{"formula": "Al1 Bi2 O6 Ru1", "sg": "R3", "case": "1 + 1 superlattice", "xc": "PBEsol", "total magnetic moment per atom [μ_B/atom]": 0.1}
{"formula": "NiVPt", "sg": "P4/nmm", "case": "1 + 1 superlattice", "xc": "PBE", "total magnetic moment per atom [μ_B/atom]": 0.3}